Task: estimate the r2SCAN+rVV10 result for ErTlP$_{2}$Se$_{6}$ in #4 (remark: 4f levels left out).
Answer: energy above hull 0.0 meV/atom, density 5.88 g/cm³ and formation energy with spin-orbit coupling -0.734 eV/atom

Task: estimate the r2SCAN result for Zn$_{8}$In intermetallic in #139.
Answer: nearest neighbours (Zn–Zn) 2.65 Å and nearest neighbours (Zn–In) 2.88 Å